Simulation summary

GGA-PBEsol gives LuRh6SbAs3 (space group P-6m2) a mean atomic volume of 16 Å^3/atom.
r2SCAN+rVV10 gives FeGaN2 (space group I-42d) a mean atomic volume of 11 Å^3/atom.
GGA-PBEsol gives Ca2Pd4GaGe (space group Pmn21) a net magnetic moment μ of 0.0 μ_B/atom.
GGA-PBE gives rhombohedral CrTlS2 (space group #166) a theoretical density of 6.35 g/cm3, an energy above the convex hull of competing phases of 34 meV/atom, an E_coh per atom of 3.63 eV per atom and a N(EF) of 0.15 per eV per atom.